HSE06 gives a Pd substitutional on Ti in rhombohedral TiBaO3 (chemical potentials referenced to the elemental phases) (remark: a lower state may be missing; a hybrid suits this metal reservoir poorly; not checked against measurements) a defect formation energy at the valence band maximum (q = -3) of 16.48 eV.

collision-limit rate theory on CCSD(T)//ωB97X-D3(BJ) predicts that the exchange reaction Si(OCH3)4(g) + AlCl3(g) → SiCl(OCH3)3(g) + Al(CH3O)Cl2(g) (remark: not checked against measurements; no saddle was found, and the real rate may be far lower; the pair may be trapped as a complex) has a log10 rate constant (upper bound, cm3 molecule-1 s-1, 100 °C, high-P limit) of -12.5, a log10 rate constant (upper bound, cm3 molecule-1 s-1, 200 °C, high-P limit) of -11.6, a log10 rate constant (upper bound, cm3 molecule-1 s-1, 300 °C, high-P limit) of -11.0 and a log10 rate constant (upper bound, cm3 molecule-1 s-1, 400 °C, high-P limit) of -10.6.

HSE06 gives the Y–vacancy complex (Y_Zr–V_O) in ordered Hf0.5Zr0.5O2 (Pc) (at an O site coordinated by 1 Hf and 2 Zr (mean distance 2.11 Å), magnetic moment 0 μB in charge state -1 and 1 μB in charge state -2, metastable configuration in charge state -1) (remark: one charge is never the lowest (negative U); the pair isn't bound at some charges; the host also self-traps holes; such values missed their lab check) an emission FWHM at 0 K for hole capture in charge state -2 of 0.49 eV.

r²SCAN+rVV10 gives the ligand transfer F* + HI → I* + HF, which hands I to a top Al atom (originally bonded to 4 F and 2 O) on a-AlOF (1.39 nm² supercell) (remark: one site of one small amorphous model; the starting site has a lower form) a Bader charge of the reacting F at the TS of -0.81 e, a Bader charge of the reacting H at the TS of 0.62 e and a Bader charge of the reacting I at the TS of -0.60 e.

PBEsol on HSE06 geometries predicts that the model's 37 O atoms bonded to three Hf in the amorphous HfO2 in a stack of amorphous HfO2 on amorphous InGaZn4O7 (remark: atoms' shifts narrowly missed their lab check; one small model of the interface) has an average O 1s binding-energy shift in the initial-state approximation, referenced to the mean of the oxygen atoms inside the amorphous HfO2 of -0.05 eV, a minimum initial-state O 1s core-level shift relative to the mean line inside the amorphous HfO2 of -0.42 eV and a maximum initial-state O 1s binding energy minus the corresponding average inside the amorphous HfO2 of 0.39 eV.

GGA-PBEsol predicts that ZnS, layered hexagonal, buckling suppressed by constraint, Ca dopant on 8.33% of cation sites (zero pressure, one Zn44Ca4S48 SQS) (remark: not checked against measurements) has a unit-cell parameter a of 4.003 Å and a cell length c of 5.685 Å.

HSE06 predicts that the Sc–W complex (Sc_Hf–W_Hf) in baddeleyite-type HfO2 (charge -1, spin 1, about C1 symmetry, nucleus: W with 7 O at 1.99 to 2.21 Å, part of the defect and with the most spin) has a N↑ − N↓ in the atom's Voronoi cell of 1.512 electrons, an integrated s spin density inside the atomic PAW sphere of 0.071 electrons, a p-orbital spin population in the atom's PAW sphere of 0.006 electrons, an integrated d spin density inside the atomic PAW sphere of 1.435 electrons and a f-orbital spin population in the atom's PAW sphere of 0.001 electrons.

harmonic transition-state theory on RPBE//rev-vdW-DF2 predicts that the reaction Si3H8* → SiH3SiH2* + SiH3* on Si-terminated PtSi(011) (axes b < a < c) precovered with 4.4 PF3 per nm² (supercell area of 1.58 nm²) (remark: the surface itself rearranges; the layer rearranges into a higher form than its reference, and a lower one may exist; an adsorbed state may be short-lived; the layer rearranges into a lower form than its reference; the layer has a lower arrangement that the search missed; the search may have missed a lower arrangement of the layer; only an estimate, as no saddle converged; may be too fast, as any rise to the separated fragments isn't counted) has a log10 of the reverse rate constant in s⁻¹ at 300 °C, per site at unit coverages of 7.8.

HSE06 gives the oxygen vacancy near the interface between a HfO2/SiO2 stack and Si0.75Ge0.25(001) strained to the silicon lattice (1.3 Å into amorphous SiO2 from interface 1, the upper Si0.75Ge0.25(001) face against SiO2, site bonded to 2 Si) (remark: one site in one model; this method missed its lab check) an isotropic Si-29 hyperfine coupling constant of the atom with the largest spin density, charge state +1 of -454.8 MHz.

rev-vdW-DF2 predicts that the reaction IrF* → Ir* + F* on Ir(111) precovered with 3.9 N per nm² (1.03 nm² cell) (remark: this method missed its lab check on clean surfaces' barriers) has a barrier height from the adsorbed reactant to the transition state of 1.47 eV, an activation barrier for the back reaction starting from separately adsorbed products of 0.38 eV and a coverage-induced shift of the transition-state energy from its clean-surface value, both relative to the gas phase of 0.76 eV.

r²SCAN+rVV10 gives a cluster of 4 Re atoms on the bare NiAl(110) surface (no reaction with the surface) (remark: this method missed its lab check) a total energy difference, heaped or upright configuration minus flat-lying configuration of 1.89 eV.

PBEsol ΔSCF on r²SCAN+rVV10 geometries predicts that a surface Si atom (bonded to 3 N; 0.2 Å below the adsorbate-free surface's top heavy atom) beside reacted BCl3 (split into BCl2 (on N) and Cl (on Si)) on bare (10-10)-oriented β-Si3N4 surface (adsorbed at an areal density of 0.76/nm²) (remark: its lab check passed, but had no case like this; other products may be lower) has an EB(Si 2p3/2) (adsorbate-free surface E_vac = 0, calibrated to one experimental line) of 108.20 eV and a XPS chemical shift of Si 2p3/2 from the substrate component of 0.93 eV.

optB88-vdW//rev-vdW-DF2 gives Rh(100): Rh(CH3C(O)CHC(CH2)O)(C2H4)2* -> Rh(C2H4)2* + CH3C(O)CHC(CH2)O* (remark: the same calculation in rev-vdW-DF2 missed its lab check; the barrier may be too low, as DFT didn't follow the whole path; the saddle is mainly another motion than the bond's breaking) a barrier height from the adsorbed reactant to the transition state of 0.54 eV.

DD-r²SCAN predicts that an Al substitutional on C in 4H-SiC (C_h site, net magnetic moment 1 μB at q = 0 and 0 μB at q = -1, not the lowest-energy form but a metastable one at q = -1) (remark: the same atoms are lower as another defect; from an extrapolated curve; such barriers missed their lab check, and real ones can be far lower) has a ΔEb for hole capture, q = -1 (classical, from potential energy curves along the configuration coordinate) of 2.22 eV.

r²SCAN+rVV10 predicts that trisilylamine adsorbed on bare wurtzite ZnO(10-10) (molecular adsorption, coverage 0.75 nm⁻²) (remark: at best metastable, as a reacted form is lower in r2SCAN+rVV10) has an E_def,surf of 0.15 eV, an adsorbate preparation energy of 0.25 eV, an interaction energy of the deformed adsorbate and surface of -1.72 eV and a dispersion component of the adsorption energy from the nonlocal correlation functional of -0.49 eV.

r²SCAN on HSE06 geometries gives Sr on Ga's site in β-Ga2O3 (C2/m) (charge 0, spin 1/2, on the Ga site with 6 O at a mean 2.00 Å, about C1 symmetry, nucleus: Ga with 4 O at 1.82 to 1.86 Å, 2.92 Å from the atom with the most spin) (remark: a lower, rearranged state exists) a CQ(⁶⁹Ga) of 12.7 MHz and a N↑ − N↓ in the atom's Voronoi cell of -0.005 electrons.

HSE06 band edges on the r²SCAN+rVV10 line-up gives the short-circuited TiN(111)/Pca2_1-Hf0.5Zr0.5O2(001)/TiN(111) heterostructure with each electrode terminated by its Ti plane (8 cation planes (ordered alloy), rock-salt TiN under strain to fit the film, abrupt single-domain interfaces, polarization taken relative to cubic fluorite, Mo for the metal of the electrode's first plane at the top interface, polarized away from the top interface) (remark: this method missed its lab check; the film became distorted at an interface) a φBn at the interface where P points from the electrode into the film of 1.79 eV, a Schottky barrier for electrons ΦBn (P toward the contact) of 0.82 eV, a depth of the valence-band maximum below the electrode Fermi level (P away from the interface) of 3.94 eV and a depth of the valence-band maximum below the electrode Fermi level (P toward the interface) of 4.91 eV.

binary-encounter-Bethe (BEB) theory on G0W0 levels//ωB97X-D3(BJ) gives gaseous ZnCl(OEt) (name: chloro(ethoxo)zinc) (remark: not checked against measurements) a 100 eV total electron ionisation (EI) cross-section of 13.3 Å², a 200 eV total electron ionisation (EI) cross-section of 11.2 Å², a 500 eV total electron ionisation (EI) cross-section of 7.01 Å² and a 1000 eV total electron ionisation (EI) cross-section of 4.41 Å².

G0W0@ωB97X-D3(BJ)//ωB97X-D3(BJ) gives gaseous Zn(allyl)2 (name: bis(allyl)zinc) (remark: not checked against measurements) an EB of occupied level 14 (numbered from the HOMO, degenerate levels grouped) of 16.8 eV, an EB of occupied level 15 (numbered from the HOMO, degenerate levels grouped) of 18.3 eV, an EB of occupied level 16 (numbered from the HOMO, degenerate levels grouped) of 21.4 eV, an EB of occupied level 17 (numbered from the HOMO, degenerate levels grouped) of 21.6 eV and an EB of occupied level 18 (numbered from the HOMO, degenerate levels grouped) of 24.6 eV.

LAK on r²SCAN geometries predicts that an O atom (neighbours Ga at 2.07 Å (which has 5 O), In at 2.17 Å (6 O), In at 2.20 Å (6 O), In at 2.34 Å (4 O); 4.18 Å from the defect) at an O vacancy holding one H (charge 0; as H on metal; the missing O was bonded to 1 In and 2 Ga; nearest metals In at 2.1 Å, Ga at 2.1 Å, Ga at 2.2 Å, Ga at 3.1 Å and In at 3.4 Å) in amorphous indium gallium oxide with an atomic In:Ga ratio of 1:1 (remark: a learned potential made the glass; this form is never the stable one in HSE06) has a local s spin magnetization inside the PAW sphere of 0.009 electrons and a p-orbital spin population in the atom's PAW sphere of 0.060 electrons.

r²SCAN gives a Zn atom (bonded to 5 O; 3.50 Å from the defect) at an O vacancy with one H 2.9 Å away (charge -1; as H on metal; the missing O was bonded to 1 Ga and 2 Zn; the metals nearest to the vacant site are Ga at 1.5 Å, Zn at 1.7 Å, Zn at 1.8 Å, Zn at 2.7 Å and Ga at 3.3 Å) in a-InGaZnO (In:Ga:Zn = 1:3:6) (remark: not checked against measurements; a learned potential made the glass; metals trap two of the electrons, and in HSE06 such forms are almost never as stable as charge +1; without the cell's charged background, about 0.2 eV higher per unit of positive charge; with the core hole its sign may differ) a Zn 1s binding energy shift in the initial-state approximation, relative to the Zn mean in the pristine film of -0.25 eV and an initial-state Zn 1s core-level binding energy shift relative to the same atom in the defect-free structure of -0.35 eV.

LAK with a full core hole on r²SCAN geometries predicts that an O atom (neighbours Ga at 1.89 Å (which has 4 O), Ga at 1.90 Å (4 O), Ga at 2.00 Å (5 O)) in amorphous gallium zinc oxide with an atomic Ga:Zn ratio of 2:1 (quenched sample no. 7, free of defects, convolved with a 1 eV broadening function, energies calibrated on the observed peak of ZnO) (remark: not checked against measurements; a learned potential made the glass) has an oxygen K-edge photoabsorption cross section at peak 1 of 3 of 1.17 Mb, a σ_peak (O K-edge, 2nd of 3 peaks) of 1.34 Mb and a peak absorption cross section σ_peak at the oxygen K edge (3rd peak out of 3) of 0.60 Mb.

LAK on r²SCAN geometries predicts that a Zn atom (bonded to 4 O; 3.85 Å from the defect) at interstitial H (charge +1; as a hydroxyl; nearest metals Zn at 2.4 Å, Zn at 2.4 Å, Zn at 2.5 Å, In at 2.7 Å and Zn at 2.7 Å) in amorphous indium zinc oxide with an atomic In:Zn ratio of 1:5 (remark: such values missed their lab check; a learned potential made the glass) has a ⁶⁷Zn quadrupolar coupling constant C_Q of -9.6 MHz.

ωB97X-D3(BJ) gives the transition state of the gas-phase abstraction SiH3N(CH3)2 + CF3 → SiH3N(CH2)(CH3) + CHF3 (doublet path) a magnitude of the imaginary wavenumber of 1233 cm⁻¹, a Hirshfeld charge of the first reactant fragment of 0.10 e and an excess of spin-up over spin-down electrons on the first reactant's atoms of 0.44.